{"compound": "Ru(0001)-p(2×2)-O (θ = 1/4, hcp sites)", "system": "C atom (in C2H5Zn; bonded to 3 H and C) of reacted ZnEt2 (split into C2H5Zn (on Ru) and C2H5 (on Ru)), surface coverage 0.57 nm⁻²", "method": "RPBE ΔSCF on r²SCAN+rVV10 geometries", "remark": "its lab check passed, but had no case like this; other products may be lower", "EB(C 1s) (EF = 0, calibrated to one experimental line) [eV]": 284.11}
{"compound": "a-HfO2 (6.7 OH/nm²)", "system": "C atom (in C12H33HfN4; bonded to 3 H and N; one of 4 alike) of reacted Hf(NEtMe)4 (turned into C12H33HfN4 (with H from the slab, on O)), surface coverage 0.42 nm⁻²", "method": "r²SCAN ΔSCF on r²SCAN+rVV10 geometries", "remark": "its lab check passed, but had no case like this; one small patch, and a learned potential made the glass; other products may be lower", "C 1s binding energy (referenced to the vacuum level of the adsorbate-free surface, calibrated to one measured line) [eV]": 289.60}
{"compound": "α-cristobalite SiO2(101) slab with single (Q3) silanols at a coverage of 4.9 nm⁻²", "system": "C atom (in a molecule with no bond to the surface; bonded to 3 H and C; one of 6 alike) of intact adsorbed W(NtBu)2(NMe2)2, surface coverage 0.61 nm⁻²", "method": "HSE06 ΔSCF on r²SCAN+rVV10 geometries", "remark": "its lab check passed, but had no case like this", "C 1s binding energy (referenced to the vacuum level of the adsorbate-free surface, calibrated to one measured line) [eV]": 290.16}
{"compound": "hydroxylated m-ZrO2(-111) at a bridging OH coverage of 4.5 nm⁻²", "system": "C atom (bonded to 2 H and 2 C) of intact adsorbed EtCOOH, surface coverage 0.75 nm⁻²", "method": "r²SCAN ΔSCF on r²SCAN+rVV10 geometries", "remark": "its lab check passed, but had no case like this; at best metastable, as a reacted form is lower; a bond of the surface opens", "C 1s binding energy (referenced to the vacuum level of the adsorbate-free surface, calibrated to one measured line) [eV]": 290.22}
{"compound": "chlorinated α-Al2O3 (0001), terminal Cl at 5.1 nm⁻², bridging OH at 5.1 nm⁻²", "system": "C atom (in C2H5Zn; bonded to 2 H, C and Zn) of the adsorbed product of the step O-H* + ZnEt2 → O-ZnEt* + C2H6, surface coverage 0.73 nm⁻²", "method": "r²SCAN ΔSCF on r²SCAN+rVV10 geometries", "remark": "its lab check passed, but had no case like this; the product may have lower forms", "C 1s binding energy (referenced to the vacuum level of the adsorbate-free surface, calibrated to one measured line) [eV]": 289.59}
{"compound": "(0001) face of beta-Si3N4 bearing 6.0 NH2 and 6.0 NH species per square nanometre", "system": "C atom (in a molecule with no bond to the surface; bonded to 2 H, O and C) of intact adsorbed BuOH, surface coverage 0.67 nm⁻²", "method": "HSE06 ΔSCF on r²SCAN+rVV10 geometries", "remark": "its lab check passed, but had no case like this", "C 1s binding energy (referenced to the vacuum level of the adsorbate-free surface, calibrated to one measured line) [eV]": 290.52}
{"compound": "bare Cu(111)", "system": "C atom (bonded to 3 H and C; one of 3 alike) of intact adsorbed tBuNH2, coverage 1.14 per nm²", "method": "RPBE ΔSCF on r²SCAN+rVV10 geometries", "remark": "its lab check passed, but had no case like this; the hole is probably overscreened in this small cell", "EB(C 1s) (EF = 0, calibrated to one experimental line) [eV]": 284.94}
{"compound": "bare Ge(100), with buckled dimers (p(2×2))", "system": "C atom (in C6H18N3Ti; bonded to 3 H and N; one of 6 alike) of the adsorbed product of the step Ti(NMe2)4 → Ti(NMe2)3* + NMe2*, coverage 0.78 per nm²", "method": "PBEsol ΔSCF on r²SCAN+rVV10 geometries", "remark": "its lab check passed, but had no case like this; the product may have lower forms", "C 1s binding energy (referenced to the vacuum level of the adsorbate-free surface, calibrated to one measured line) [eV]": 290.53}
{"compound": "bare bixbyite Y2O3(111)", "system": "C atom (in C2H5S; bonded to 3 H and C) of reacted EtSH (split into C2H5S (on Y) and H (on O)), coverage 0.52 per nm²", "method": "r²SCAN ΔSCF on r²SCAN+rVV10 geometries", "remark": "its lab check passed, but had no case like this; other products may be lower", "C 1s binding energy (referenced to the vacuum level of the adsorbate-free surface, calibrated to one measured line) [eV]": 289.78}